| Formula | Space group | Case | Functional | Remark | γ_surf [J m-2] |
|---|---|---|---|---|---|
| Lu2O3(10-11) slab | R-3c, #167 | 9.2 Å film | HSE03 | doubtful: it includes the strain energy of another functional's geometry | 1.83 |
| La3Pd3Ge(0 1 0) slab | Imm2, #44 | 4.3 Å film | HSE | doubtful: it includes the strain energy of another functional's geometry | 0.99 |
| Sr3PbTe4(1 1 0) slab | P4/mmm, #123 | 16.4 Å film | LDA | doubtful: it includes the strain energy of another functional's geometry | 0.41 |
| Pt3Ge2Si2(0 0 1) slab | C2/m, #12 | 14.9 Å film | r2SCAN+SOC | doubtful: it includes the strain energy of another functional's geometry | 1.27 |